DFT results

Cu2CdSnSTe3 (Cm) by DFT (PBEsol) => Θ$_{D}$ (elastic) 207.2 K
Be$_{2}$STe (I$\bar{4}$2d, tetragonal) by PET-OMat-S (machine-learned potential) => bulk modulus B 69 GPa
CsO$_{3}$Cl (R3m, rhombohedral) by DFT (PBEsol) => stiffness matrix element C33 17.95 GPa, stiffness matrix element C44 8.52 GPa, Hill-averaged Poisson ratio 0.273, v$_{L}$ (polycrystal) 2.724 km/s, isotropic aggregate V$_{S}$ 1.523 km/s, Θ$_{D}$ (elastic) 188.3 K
PtRh$_{2}$W$_{3}$ (P3m1, trigonal) by hybrid DFT (HSE06) => ΔH$_{f}$ 0.0 eV atom⁻¹
Pb3CdTe4 (Pmmm), +1% biaxial strain in the (001) plane by PET-OMAD-S (machine-learned potential) => cell volume per atom 32 Å³/atom
ScAg$_{2}$NaCl$_{6}$ (R$\bar{3}$, rhombohedral), +1% [1$\bar{1}$00] uniaxial strain by DD-r²SCANH (remark: doubtful: differences from other cells or methods may come from unequal k-meshes, smearings or other settings) => calculated direct band gap 6.177 eV
Cd$_{2}$SSe (I4$_{1}$/amd, tetragonal), under biaxial strain of +1.5% in the (001) plane by CHGNet 0.3.0 (machine-learned potential) => E$_{strained}$ − E$_{unstrained}$ 2.215 meV per atom, mean in-plane normal stress in the tension-positive convention 0.844 GPa
SiC (P3m1, trigonal), -1.5% [11$\bar{2}$0] uniaxial strain by DFT (r2SCAN) => softest optical mode frequency at q = 0 (negative if unstable) 170.6 cm-1
Ru$_{2}$MoCr$_{3}$ (R$\bar{3}$m, rhombohedral) by HSE12s => bulk modulus B 298 GPa
wolframite-type VInO$_{4}$ (P2/c, monoclinic), under biaxial strain of +0.75% in the (100) plane by DFT (PBEsol) => E$_{strained}$ − E$_{unstrained}$ 0.913 meV per atom, mean in-plane normal stress in the tension-positive convention 1.775 GPa
Ag$_{2}$B (Immm, orthorhombic) by DFT (PBEsol) => ΔH$_{f}$ 0.7 eV atom⁻¹
ZnAl2Se2S2 (P2) by PET-OMat-S (machine-learned potential) => ΔH$_{f}$ -0.9 eV atom⁻¹